{"formula": "SiNF", "sg": "No. 29", "xc": "HSE", "calculated E_g [eV]": 7.3}